Calculated properties

Q: What does LAK on r2SCAN geometries give for an O atom (bonded to 1 In and 2 Zn; 3.46 Å from the defect) at an O vacancy (charge 0; the missing O was bonded to 1 In, 1 Ga and 2 Zn; nearest metals Ga at 1.7 Å, In at 1.8 Å, Zn at 2.5 Å, Zn at 2.6 Å and Ga at 3.4 Å) in amorphous InGaZnO4 quenched at 270 K/ps (remark: such values missed their lab check; a learned potential made the glass)?
A: The ¹⁷O NMR quadrupolar coupling parameter C_Q is 4.24 MHz.